Simulation summary

## Hf4PdAu (P4/mmm)
DFT-r2SCAN results
net spin moment: 0.00 μ_B/atom